Simulation summary

crystal	system	functional	Hirshfeld charge on the Ta atom [e]	Hirshfeld charge on the lone O on the central Ta [e]	Hirshfeld charge on the hydroxo ligand [e]	Hirshfeld charge on each tert-butoxo ligand [e]	Hirshfeld spin population on the Ta atom	Hirshfeld spin population on the lone O on the central Ta
gaseous TaO(OH)(OtBu)2⁺	doublet, cation of: bis(tert-butoxo)(hydroxo)oxotantalum	ωB97X-D3(BJ)	1.01	-0.15	-0.06	0.10	0.02	0.90